Sr2RhPdIn4 (space group Amm2, #38) by r2SCAN -> energy of formation -0.7 eV per atom
Sc2NiB6 (space group Pbam, #55) by r2SCAN -> states at the Fermi level 0.33 per eV per atom
K3La2CeO6 (space group C2/m, #12) by r2SCAN+U -> calculated least direct gap 1.30 eV
Zr2TaIr3 (space group Immm) by r2SCAN -> unscreened plasma energy of free electrons 3.92 eV, least unscreened plasma energy over polarisations 2.15 eV, lowest plasmon 13.68 eV, sunlight absorbed by an opaque piece 46 %, daylight through a 10 nm film 20 %, width of hyperbolic range 0.00 eV
Rb2PdBr2Cl2 (space group Pmm2, #25) by r2SCAN+SOC -> valence spin splitting 13 meV, valence spin splitting coefficient α 0.09 eV Å, conduction spin splitting 0.00 meV
Sr2InAl7 (space group P-4m2, #115) by r2SCAN -> states at the Fermi level 0.20 per eV per atom
Tl3HoEr2Te6 (space group C2/m, #12) by r2SCAN+rVV10 -> hole mass (normal to the ab plane) 0.15 m_e, hole mass (along a) 0.28 m_e, hole mass (along b) 0.28 m_e
Ir3Ge2 (space group Cmcm, #63), 193Ir Mössbauer spectrum by r2SCAN -> mean isomer shift against Ir metal -1.12 mm/s
Fe4SnP12 (space group Im-3, #204) by r2SCAN -> states at the Fermi level per eV per atom of its element (Fe 3d) 0.42, states at the Fermi level per eV per atom of its element (Sn 5s) 0.044, states at the Fermi level per eV per atom of its element (Sn 5p) 0.040, states at the Fermi level per eV per atom of its element (P 3p) 0.079
NiPdF5 (space group P-1, #2) by r2SCAN+U shifted to the HSE06 gap -> refractive index at long wavelengths 1.95, electronic permittivity 3.80, refractive index at 589 nm 2.18, birefringence at long wavelengths 0.605, birefringence at 589 nm 1.061, onset of direct absorption at 1 per μm 2.89 eV
Nb5V (space group C2/m, #12) by r2SCAN -> resistivity times mean free path along worst axis 12.2 ×10⁻¹⁶ Ω m²
PbSnH2Cl8 (space group C2/m, #12) by r2SCAN+rVV10 -> electron density of states mass 6.5 m_e, effective density of conduction states at 300 K 4.1e+20 per cm³, distance to the next conduction band 1.03 eV, hole mass 1.4 m_e, hole density of states mass 4.7 m_e, effective density of valence states at 300 K 2.5e+20 per cm³